First-principles data

Formula & Space group & System & Method & Remark & Result \\
\hline
Sr2TeF2 & No. 139 & Eu replacing Sr (EuSr), in the growth limit that most favours this defect & r2SCAN with HSE06 band edges & - & formation energy at the VBM for charge state +1 -0.40 eV; formation energy at the VBM for charge state 0 0.11 eV; formation energy at the VBM for charge state -1 3.40 eV \\
WSc6O12 & No. 148 & Mn replacing Sc (MnSc) & r2SCAN with HSE06 band edges & further charges may be stable & zero-phonon line for electron capture in charge state +1 2.57 eV; relaxation energy for electron capture in charge state +1 1.31 eV; average vibrational quantum for electron capture by a centre of charge +1 62 meV; S (Huang–Rhys, lower bound) for e⁻ capture at q = +1 21.2; classical barrier for nonradiative electron capture in the +1 charge state 0.30 eV; peak emission energy E_em for electron capture at charge +1 (if radiative) 1.26 eV \\
La3Y2Mg3 & Immm & (013) surface, ending in half a plane of Mg over Mg and Y & DFT (r2SCAN) & - & mean tensile surface stress (τ_11 + τ_22)/2 1.1 N/m \\
Sc3IrO & Cmcm & (130) surface, ending in Ir over Sc & DFT (r2SCAN) & - & mean tensile surface stress (τ_11 + τ_22)/2 2.0 N/m \\
IrLa4O7 & No. 12 & (010) surface, IrLa4O7 termination above IrLa4O7 & DFT (r2SCAN) & - & mean tensile surface stress (τ_11 + τ_22)/2 2.1 N/m \\
ScSbSe3 & No. 11 & Ni replacing Sc (NiSc) & r2SCAN+rVV10 with HSE06 band edges & further charges may be stable & unpaired electron number in the q = -1 state 2; unpaired electron number in the q = -3 state 0.00 \\
Ag3BiO4 & P-43n & - & DFT (r2SCAN) & - & cell volume per atom 14.4 A^3/atom \\
Ba2GeO4 & No. 14 & native O interstitial (O_i) & DD-RSH-CAM & - & (-/2-) defect level above the top of the valence band 3.93 eV; (-/2-) defect level below the bottom of the conduction band 3.63 eV \\